Computed values

1. 4H-silicon carbide (P63mc), Al-on-Si substitution (AlSi), Wyckoff 2b site, 4-fold coordinated by C, mean neighbour distance 1.89 Å: DD-RSH-CAM (remark: this charge state isn't settled) distance between Al and its nearest neighbor C in the 0 charge state 1.96 Å, Al off-site displacement, q = 0 0.02 Å